Simulation summary

r2SCAN+rVV10 gives the band of the rock of CH3 bonded to Si (mixed with the antisymmetric Si-C stretch of CH3 bonded to Si; the 3rd highest in wavenumber of 3 such; 3 modes per cell) at the reacting site after the step SiMe3(NMe2) → SiMe3* + NMe2* on HfO<sub>2</sub>(-111) (monoclinic, clean surface) (cell area 1.3 nm²) (remark: not checked against measurements; the product may have lower forms) an infrared intensity per cell for polarization perpendicular to the surface of 0.2 km/mol.
HSE06 on r2SCAN geometries gives an O atom (bonded to 3 In and 1 Zn; 3.44 Å from the defect) at interstitial H (charge -1; as a hydroxyl; nearest metals Zn at 2.6 Å, In at 2.6 Å, In at 2.7 Å, Ga at 2.8 Å and Ga at 3.1 Å) in amorphous indium gallium zinc oxide with an atomic ratio of In:Ga:Zn = 4:2:3 (remark: such values missed their lab check; a learned potential made the glass; it may ionize in a larger cell; metals trap two of the electrons, and in HSE06 such forms are almost never as stable as charge +1) a nuclear quadrupole coupling constant C_Q of ¹⁷O of 4.25 MHz.
DFT (r2SCAN) gives interstitial O in bixbyite In2O3 (space group Ia-3) (net spin 1 μB at charge -1 and 0 μB at charge -2) (remark: one charge is never the lowest (negative U); the host also self-traps holes; such energies were too low in their lab check) a vertical PL energy, valence band hole captured by the defect at q = -2 of 0.67 eV.
RPBE//r2SCAN+rVV10 gives a neutral O atom on N's site in clean GaN(10-10), strained by +3.0% in its plane (1.40 nm² cell) (remark: r2SCAN+rVV10 missed its lab check; includes a rearrangement of the surface; may include the trapping of the dopant's carrier) an E(layer 4) − E(layer 6) of 0.05 eV.
ωB97X-D3(BJ) predicts that gaseous W(OMe)4⁺ (doublet, cation of: tetramethoxotungsten) has a zero-point vibrational energy of 4.592 eV.
PBE0-D3(BJ)//ωB97X-D3(BJ) predicts that gaseous MoCl(CO)2⁺ (triplet, cation of: dicarbonylchloromolybdenum) (remark: the singlet is spin-contaminated, so the true gap is probably about twice this; a ground state's spin is unsure) has a S–T gap E<sub>singlet</sub> − E<sub>triplet</sub> (without ZPVE) of 0.27 eV.
harmonic transition-state theory on rev-vdW-DF2 gives dissociation of adsorbed CH<sub>3</sub>CH<sub>2</sub>CH<sub>2</sub>C into CH<sub>3</sub>CH<sub>2</sub>CHC* and H* on Si-terminated CoSi<sub>2</sub>(111) (remark: this method missed its lab check on barriers) a decadic logarithm of the forward rate coefficient in s⁻¹ at 200 °C of 6.3, a decadic logarithm of the forward rate coefficient in s⁻¹ at 300 °C of 7.5, a decadic logarithm of the forward rate coefficient in s⁻¹ at 400 °C of 8.4 and a log₁₀(k_−1/s⁻¹), reverse step, per site with θ = 1 for each reacting adsorbate, T = 300 °C of 5.3.
harmonic transition-state theory on RPBE//rev-vdW-DF2 predicts that the reaction dmpd* + O* → CH3C(CH2)CHC(CH2)CH2* + OH* on Ru(10-15) (dmpd: 2,4-dimethylpentadienyl) has a log₁₀(k<sub>1</sub>/s⁻¹), forward step, per site with θ = 1 for each adsorbed reactant, T = 200 °C of -7.5, a log₁₀(k<sub>1</sub>/s⁻¹), forward step, per site with θ = 1 for each adsorbed reactant, T = 300 °C of -4.0, a log₁₀(k<sub>1</sub>/s⁻¹), forward step, per site with θ = 1 for each adsorbed reactant, T = 400 °C of -1.5 and a log₁₀(k_−1/s⁻¹), reverse step, per site with θ = 1 for each reacting adsorbate, T = 300 °C of -1.0.
HSE06 on r2SCAN geometries predicts that rhombohedral LiNbO<sub>3</sub> (space group No. 161) (structure type LiNbO<sub>3</sub>, uniaxial strain ⊥ (11-20), laterally clamped) (remark: not checked against measurements) has an estimated ideal uniaxial strength with fixed lateral dimensions (stress at the r2SCAN peak strain) of 9.01 GPa.
harmonic transition-state theory on optB88-vdW//rev-vdW-DF2 gives the reaction AlH(CH3)2* → AlH(CH3)* + CH3* on Al/Ni-terminated NiAl(110) precovered with 8.5 CO per nm² (surface cell area 0.94 nm²) (remark: the same calculation in rev-vdW-DF2 missed its lab check on clean surfaces' barriers; any barrier to entering the layer is left out) a log10 of the reactive sticking coefficient at 300 °C, neglecting site blocking by the layer of -3.0.
rev-vdW-DF2 gives an adlayer of cod on Al-terminated θ-CuAl2(001) (1.83 nm² cell, cod: 1,5-cyclooctadiene) (remark: not checked against measurements) an average adsorption energy per adsorbate at a coverage of 0.5 nm⁻² (negative if bound) of -1.26 eV, an average adsorption energy per adsorbate at a coverage of 1.1 nm⁻² (negative if bound) of -1.31 eV, an average adsorption energy per adsorbate at a coverage of 1.6 nm⁻² (negative if bound) of -1.31 eV, an average adsorption energy per adsorbate at a coverage of 2.2 nm⁻² (negative if bound) of -1.31 eV, an average adsorption energy per adsorbate at a coverage of 2.7 nm⁻² (negative if bound) of -1.30 eV and an average adsorption energy per adsorbate at a coverage of 3.3 nm⁻² (negative if bound) of -1.15 eV.
DFT (r2SCAN) gives wurtzite-type GaN with neodymium substituted on 16.7% of the cation sites (no applied stress, one quasirandom Ga<sub>40</sub>Nd<sub>8</sub>N<sub>48</sub> supercell, single-domain homogeneous reversal by way of the h-BN-type structure) (remark: not checked against measurements) a polarization reversal barrier of 397.6 meV per formula unit, a ΔE between final and initial polarization states, E<sub>final</sub> − E<sub>initial</sub>, with dopants kept on their original sites of 7.1 meV per formula unit and a P<sub>s</sub> = ΔP/2 along the c axis of 119.8 μC/cm².
RPBE//r2SCAN+rVV10 gives tetrakis(dimethylamido)hafnium adsorbed on clean (100) surface of TiN (1.16 nm² supercell) (remark: not checked against measurements) an energy of molecular adsorption, with negative values meaning bound of 0.68 eV.
transition-state theory on r2SCAN+rVV10 gives tricarbonyl(trimethylenemethane)ruthenium adsorbed on a full inhibitor layer of acetylacetone (enol) (bound by Hacac + OH* → C5H7O2* + H2O; 2.8 per nm²), less one molecule per cell, on native cobalt oxide, modelled as wurtzite CoO(0001) with 5.7 bridging OH/nm² (10 Pa gas pressure, 1.40 nm² cell) (remark: not checked against measurements; with estimated vibrations) a log10(equilibrium coverage) of the molecularly adsorbed species at 250 °C, as a fraction of sites and with reactions neglected of -7.7.
DFT (r2SCAN) predicts that N<sub>C</sub> in cubic diamond (C) (lowest-energy structure taken separately for each charge) has a donor level (+/0) above E<sub>v</sub> of 2.80 eV, a pressure coefficient of the (+1/0) transition level relative to the valence band maximum of 11 meV/GPa and a pressure coefficient of the (+1/0) transition level relative to the conduction band, as depth below the CBM of -6 meV/GPa. Experimentally, C (diamond, Fd-3m) has a defect level below the conduction band of 1.7 eV (for N, donor, deep level).
scalar-relativistic r2SCAN predicts that a free pair of neutral chromium and manganese atoms (lowest state found, V(r)/(Z_1Z_2e²/4πε_0r)) (remark: not checked against measurements) has a Coulomb screening function at an internuclear distance of 0.2 Å of 0.257, a Coulomb screening function at an internuclear distance of 0.25 Å of 0.195, a Coulomb screening function at an internuclear distance of 0.3 Å of 0.150, a Coulomb screening function at an internuclear distance of 0.35 Å of 0.118, a Coulomb screening function at an internuclear distance of 0.4 Å of 0.0948 and a Coulomb screening function at an internuclear distance of 0.45 Å of 0.0777.
RPBE//rev-vdW-DF2 gives the reaction AlH2(Cp)* → AlH2* + (Cp)* on Al/Sc-terminated Al3Sc(111) (remark: this method puts whole depositions too far uphill) a Δ<sub>r</sub>E for separately adsorbed species of -0.81 eV.
PBEsol ΔSCF on r2SCAN+rVV10 geometries gives a surface Ga atom (bonded to 3 O, and to O of the adsorbate; 2.0 Å below the adsorbate-free surface's top heavy atom) beside intact adsorbed hexafluoroacetylacetone (enol) on pristine am-InGaZnO<sub>4</sub> surface (surface coverage 0.86 nm⁻²) (remark: its lab check passed, but had no case like this; one small patch, and a learned potential made the glass; its calibration, in a metal, may not carry over; at best metastable, as a reacted form is lower; a bond of the surface opens) a Ga 2p3/2 binding energy (referenced to the vacuum level of the adsorbate-free surface, calibrated to one measured line) of 1123.42 eV.
PBEsol on r2SCAN+rVV10 geometries predicts that a freestanding (110)-oriented tetragonal Hf<sub>0.5</sub>Zr<sub>0.5</sub>O<sub>2</sub> (P42/nmc) thin film with a thickness of 6 cation layers (indexed on a 3.6 × 3.6 × 5.2 Å cell, Hf and Zr in alternate planes, at +3% biaxial strain, bare, held to its symmetry) (remark: not checked against measurements; keeps its phase only while its symmetry is held) has a surface energy (mean of both faces, relative to the equally strained crystal) of 2.03 J/m2, a relative energy (unstrained monoclinic P21/c bulk taken as zero) of 773.4 meV per cation and an absolute difference in E<sub>vac</sub> between the top and bottom surfaces of 0.00 eV.
r2SCAN-D4//ωB97X-D3(BJ) gives gaseous RhS2 (name: rhodium disulfide) (remark: not checked against measurements; a ground state's spin is unsure; lacks the spin-orbit correction) a first VDE of the corresponding monoanion of 2.77 eV.
DFT (r2SCAN) predicts that a Ga atom (bonded to 5 O; 2.99 Å from the defect) at interstitial H (charge +1; as a hydroxyl; nearest metals Ga at 2.4 Å, Ga at 2.5 Å, Ga at 3.0 Å, Ga at 3.3 Å and Ga at 3.4 Å) in am-Ga<sub>2</sub>O<sub>3</sub> (remark: not checked against measurements; a learned potential made the glass; without the cell's charged background, about 0.2 eV higher per unit of positive charge; with the core hole its sign may differ) has an initial-state Ga 1s binding energy relative to the average for gallium in the defect-free film of -0.17 eV and a change in the atom's initial-state Ga 1s binding energy on introducing the defect of 0.03 eV.
DFT (r2SCAN) gives cubic InP (space group No. 216) (tensile axis [100], superimposed isotropic tension held at 2 GPa, remaining stresses relaxed, with the hydrostatically expanded crystal as the stress and strain reference) an enthalpy per atom at 15% tensile strain relative to zero strain of 120.4 meV atom⁻¹, an enthalpy per atom at 17.5% tensile strain relative to zero strain of 163.9 meV atom⁻¹, an enthalpy per atom at 20% tensile strain relative to zero strain of 213.4 meV atom⁻¹, an enthalpy per atom at 22.5% tensile strain relative to zero strain of 268.3 meV atom⁻¹, an enthalpy per atom at 25% tensile strain relative to zero strain of 327.9 meV atom⁻¹ and an enthalpy per atom at 27.5% tensile strain relative to zero strain of 391.3 meV atom⁻¹.
transition-state theory on HSE06-D3(BJ)//r2SCAN+rVV10 predicts that the reaction GeCl2(g) + Cl* → GeCl3* (insertion in a surface bond) at a surface Si atom on Cl-covered Si(001)-2×1 (2.36 nm² cell) (remark: not checked against measurements) has a common logarithm of the reaction rate in s⁻¹ per open site under 1 Torr of reactant gas at 400 °C of -3.1, a common logarithm of the reaction rate in s⁻¹ per open site under 1 Torr of reactant gas at 600 °C of -2.0, a common logarithm of the reaction rate in s⁻¹ per open site under 1 Torr of reactant gas at 800 °C of -1.4, a common logarithm of the reaction rate in s⁻¹ per open site under 1 Torr of reactant gas at 1000 °C of -0.9, a base-10 logarithm of the forward reaction rate constant (s⁻¹) from the adsorbed complex at 400 °C of 4.9 and a base-10 logarithm of the forward reaction rate constant (s⁻¹) from the adsorbed complex at 600 °C of 6.5.
hybrid DFT (HSE06) gives chlorine atom replacing bismuth in a free-standing BiOCl monolayer (remark: the same atoms are lower as another defect; such values missed their lab check) a transition level (0/2-) above E<sub>v</sub> of 1.61 eV, a transition level (0/2-) below E<sub>c</sub> of 2.16 eV and a (0/-2) charge transition level relative to the vacuum level of -6.57 eV.
r2SCAN + SOC predicts that Heusler ScCu<sub>2</sub>In (space group No. 225) (remark: not checked against measurements) has a squared Drude plasma energy of 24.7 eV².
LC-ωPBE-D3(BJ)/SMD//B3LYP-D4 predicts that acid hydrolysis of the Ta–O bond in the Ta<sub>2</sub>O<sub>5</sub> cluster model TaO(OH)<sub>2</sub>-OTaO(OH)<sub>2</sub> by aqueous H<sub>3</sub>O⁺ (1 further explicit water, etchant at 1 mol/L, hydrolysis) (remark: this method missed its lab check; rough, as its top isn't a saddle; the metal has fewer neighbors than in many solids, so may react far more easily than its film; the metal may hold too few waters; with so few waters the separated reactants lie too high, so the etchant seems too reactive; ωB97M-V's barriers on metals are below measured ones; forms with a further bridge, which can be much lower, were left out) has a Gibbs energy of activation at 25 °C taken as the largest increase from the reactants or any preceding minimum of 59.9 kJ/mol and a log10 of the Eyring rate constant per bond (s⁻¹) at 25 °C and 1 M etchant of 2.3.
LAK ΔSCF on r2SCAN geometries gives an O atom (neighbours Zn at 1.97 Å (which has 4 O), Zn at 1.98 Å (5 O), Zn at 2.07 Å (4 O), In at 2.16 Å (5 O); 2.86 Å from the defect) at an O vacancy (charge +2; the missing O was bonded to 2 In and 2 Zn; nearest metals In at 1.8 Å, Zn at 2.2 Å, Zn at 2.5 Å, In at 2.9 Å and Zn at 3.2 Å) in a-InZnO (In:Zn = 1:5) (remark: not checked against measurements; a learned potential made the glass; without the cell's charged background, about 0.2 eV higher per unit of positive charge) an O 1s chemical shift in binding energy, referenced to the average of all O sites in the defect-free film of -0.24 eV.
binary-encounter-Bethe (BEB) theory on Hartree-Fock orbitals with an ωB97M-V threshold gives gaseous BN (name: boron mononitride) (remark: not checked against measurements) a total ionisation cross section σ<sub>ion</sub> for 100 eV electrons of 3.38 Å², a total ionisation cross section σ<sub>ion</sub> for 200 eV electrons of 2.70 Å², a total ionisation cross section σ<sub>ion</sub> for 500 eV electrons of 1.60 Å² and a total ionisation cross section σ<sub>ion</sub> for 1000 eV electrons of 0.976 Å².
ωB97M-V//ωB97X-D3(BJ) gives dissociative electron attachment to gas-phase FeI(CO) producing FeI⁻ and CO (remark: not checked against measurements) a thermodynamic threshold energy at 0 K of -0.21 eV.
PBEsol on r2SCAN geometries predicts that 1/3[2-1-10](01-11) slip in hexagonal WC (space group No. 187) (remark: not checked against measurements) has a γ<sub>usf</sub> with in-plane atomic positions held fixed and relaxation along the plane normal of 3604 mJ/m².
B2GP-PLYP-D3(BJ)//ωB97X-D3(BJ) gives dissociative electron attachment to gas-phase SiCl<sub>3</sub>(OSiH<sub>3</sub>) producing SiCl<sub>3</sub>⁻ and SiH<sub>3</sub>O (remark: not checked against measurements) a thermodynamic threshold energy at 0 K of 2.97 eV.
B2GP-PLYP-D3(BJ)//ωB97X-D3(BJ) predicts that the gas-phase dissociative ionization e⁻ + SnCl4(NHMe2) → SnCl3(NHMe2)⁺ + Cl + 2 e⁻ (remark: not checked against measurements) has a thermodynamic threshold energy at 0 K of 9.99 eV.